Calculated properties

| Crystal | Space group | Method | Bulk modulus [GPa] |
|---|---|---|---|
| BaY₄Al₅ | #123 | r2SCAN meta-GGA | 54 |
| HfCr2 | Fd-3m | r2SCAN meta-GGA | 63 |
| Mg4Pt2GaAl | P-6m2 | r2SCAN meta-GGA | 97 |
| Ag(NO3)2 | C2/c | r²SCAN+rVV10 | 26 |
| V₂CrFe | #225 | r2SCAN meta-GGA | 113 |
| Cu2AuSn4 | R-3m | r2SCAN meta-GGA | 82 |
| ZrV₆P₄ | #187 | r2SCAN meta-GGA | 180 |
| BaCu₃S₃ | #223 | r2SCAN meta-GGA | 78 |
| HgReO₄ | #14 | r²SCAN+rVV10 | 26 |
| C₁₁H₁₄N₂O₅ | #4 | r²SCAN+rVV10 | 12 |
| Ti2Ag3 | P4/nmm | r2SCAN meta-GGA | 124 |
| CaRhSiN | P4/nmm | r2SCAN meta-GGA | 129 |